Calculations on a surface C atom (bonded to 3 H, and to C of the adsorbate; 0.2 Å above the adsorbate-free surface's top heavy atom) beside reacted CO (turned into C2H3O (with CH3 from the slab, on O)) on (101) facet of SiO₂ in the α-cristobalite phase capped with 4.9 OCH₃ per nm² (adsorbed at an areal density of 0.61/nm²) with HSE06 ΔSCF on r2SCAN+rVV10 geometries (remark: its lab check passed, but had no case like this; other products may be lower) yield a C 1s BE (vs. E_vac of the adsorbate-free surface, one-point calibration to experiment) of 289.91 eV. With r2SCAN+rVV10//rev-vdW-DF2, we obtain for the reaction Ru(cymene)(tmm)* + O* → Ru(cymene)* + CH2C(CH2)CH2O* on Ru(0001) precovered with 5.0 O per nm² (1.59 nm² cell, cymene: p-cymene, tmm: trimethylenemethane) (remark: the same calculation in rev-vdW-DF2 missed its lab check on clean surfaces' barriers; a lower minimum lies just before the saddle; DFT didn't follow the whole path) an activation barrier with respect to the separately adsorbed reactants of 0.13 eV.